Cs$_{2}$WS$_{4}$ (Pnma), (001) face, against: water
functional: HSE06, as a correction to r2SCAN+rVV10
ionization potential from the HSE06 hybrid functional: 5.52 eV
electron affinity χ calculated with HSE06: 2.50 eV

BaLaPd$_{4}$Ge$_{2}$Si$_{2}$ (P4/mmm)
functional: PBEsol, harmonic
PBEsol frequency of the lowest zone-center optical mode (imaginary given as negative): 70 cm-1
ω$_{max}$(Γ) (PBEsol, no NAC): 365 cm-1
PBEsol-calculated frequency of the lowest-lying cell-doubling phonon (negative for an unstable mode): 21 cm-1
GGA-PBEsol frequency of the leading phonon instability (negative, 0 if absent): 0 cm-1
highest phonon frequency calculated with PBEsol: 365 cm-1
average phonon frequency (PBEsol): 146 cm-1

CaSn(SO$_{4}$)$_{3}$ (R3c)
functional: r2SCANh
calculated minimum vertical gap between the valence and conduction bands: 4.57 eV
calculated band gap in the presence of spin-orbit coupling: 4.58 eV
crystal density: 2.88 g/cc
energy relative to competing phases: -8 meV atom⁻¹

WMoS$_{4}$ (Pmma), (100) face, against: TiO2
functional: HSE06, with the vacuum from r2SCAN+rVV10
ionization potential from the HSE06 hybrid functional: 5.60 eV
electron affinity χ calculated with HSE06: 4.18 eV

TlSrGe$_{4}$N$_{7}$ (P31c), no spin
functional: DFT-r2SCAN
crystal density: 6.63 g/cc
atomization energy per atom: 4.22 eV per atom

SnGeSi$_{2}$H$_{4}$ (Pm)
functional: DFT-r2SCAN
net magnetic moment μ: 0.0 μB per atom

Y$_{2}$Mo$_{3}$O$_{12}$ (C2/c), (11$\bar{1}$) face
functional: DFT-r2SCAN
γ$_{surf}$: 0.6 J/m²

Ba$_{4}$Zn$_{3}$Ge$_{20}$ (Pm$\bar{3}$n)
functional: DFT-r2SCAN
average volume per atom: 23 Å³/atom

LuFe$_{2}$SiC (Cmcm)
functional: DFT-r2SCAN
net magnetic moment μ: 0.0 μB per atom

Rb$_{8}$Na$_{2}$LiInAl$_{4}$F$_{24}$ (P4/mmm)
functional: DFT-r2SCAN
net magnetic moment μ: 0.0 μB per atom

TiMnOs$_{2}$ (Fm$\bar{3}$m)
functional: DFT-r2SCAN
remark: the magnetic order is undecided
largest atomic magnetic moment: 3.34 μB
saturation magnetization: 0.66 T
magnitude of the spin polarization at the Fermi level: 74 %
min(E$_{non}$-FM) − E$_{FM}$: 1 meV per magnetic atom

Ta5Pt2 (I4/mmm), (001) surface
functional: DFT-r2SCAN
work function φ: 4.8 eV

CsBa$_{3}$Sc$_{12}$Ge$_{4}$N$_{9}$ (P4/nmm)
functional: DFT-r2SCAN
remark: the magnetic order is undecided
largest atomic magnetic moment: 0.06 μB
saturation magnetization: 0.01 T
magnitude of the spin polarization at the Fermi level: 29 %

Mg$_{8}$PtMo$_{15}$O$_{56}$ (P1)
functional: DFT-HSE06
formation energy per atom: -2.0 eV per atom

NaCaPt6Ag2B2 (P6/mmm)
functional: DFT-r2SCAN
crystal density: 12.25 g/cc
energy relative to competing phases: 2 meV atom⁻¹
atomization energy per atom: 5.15 eV per atom
density of states at the Fermi level: 0.28 per eV per atom

NiZr$_{2}$Te$_{4}$ (C2/m)
functional: DFT-r2SCAN
average volume per atom: 30 Å³/atom

Nb$_{6}$As$_{2}$S$_{7}$ (Cm)
functional: DFT-r2SCAN
average volume per atom: 18 Å³/atom

RbCuGaSb$_{2}$O$_{8}$ (P4$_{2}$/m)
functional: a learned potential, on slabs that it relaxed and DFT didn't
area-weighted surface energy of the Wulff shape (MLIP-relaxed slabs, no DFT relaxation): 0.60 J/m²
relative area of the predominant {hkl} family on the equilibrium crystal shape (ECS), from MLIP-optimized slabs without DFT reoptimization: 80 %
equilibrium morphology flatness from MLFF-optimised slabs without DFT re-optimisation: 1
Wulff shape elongation (MLIP-relaxed slabs, no DFT relaxation): 2.84
ECS sphericity from MLFF-relaxed slabs without DFT relaxation: 0.77

Y$_{3}$Pd$_{3}$Ga$_{8}$ (Immm)
functional: DFT-r2SCAN
shear modulus G: 60 GPa
E: 150 GPa

Cd$_{2}$Be$_{2}$TeSe$_{3}$ (C2)
functional: r2SCAN+rVV10
net magnetic moment μ: 0.0 μB per atom

NiGeO$_{3}$ (R$\bar{3}$)
functional: DFT-r2SCAN
largest atomic magnetic moment: 1.65 μB
saturation magnetization: 0.00 T
min(E$_{non}$-FM) − E$_{FM}$: -4 meV per magnetic atom

B2 SnTe, (111) face
functional: r2SCAN+rVV10
remark: perhaps lowered by a distortion
γ$_{surf}$: 0.3 J/m²

Li2In2W3TeO16 (P2)
functional: DFT-r2SCAN
average volume per atom: 12 Å³/atom

Ca$_{4}$MgS$_{5}$ (R$\bar{3}$m)
functional: DFT-HSE06
formation energy per atom: -2.2 eV per atom

Cs$_{2}$NaLi$_{4}$SbTe$_{2}$ (P4/nmm)
functional: HSE06+D3
calculated E$_{g}$: 1.7 eV

Th$_{3}$Co (Pnma)
functional: DFT-r2SCAN
net magnetic moment μ: 0.0 μB per atom

Zr36ReAl17C18 (Amm2)
functional: DFT-r2SCAN
remark: the magnetic order is undecided
net magnetic moment μ: 0.0 μB per atom

Mg$_{2}$PtO$_{4}$ (P4$_{1}$22)
functional: DFT-r2SCAN
net magnetic moment μ: 0.0 μB per atom

MgNi$_{26}$Pd$_{2}$In$_{8}$Ga$_{3}$N$_{8}$ (Pm)
functional: DFT-r2SCAN
energy relative to competing phases: 83 meV atom⁻¹

Na$_{2}$SeS (P$\bar{3}$m1)
functional: DFT-r2SCAN
r2SCAN-calculated ε$_{inf}$: 4.40

TiBr$_{3}$ (Fddd)
functional: rev-vdW-DF2
formation energy per atom: -1.2 eV per atom
measured: TiBr3 (phase not stated): formation enthalpy -132 kcal/mol, or -1.43 eV/atom (298 K)

Bi$_{2}$O$_{3}$ (P$\bar{4}$2$_{1}$c)
functional: DFT-r2SCAN
shear modulus G: 30 GPa
E: 70 GPa
measured: Bi2O3 (β (tetragonal)): Young's modulus 90 GPa (490 nm film on fused quartz, (021) oriented, nanoindentation)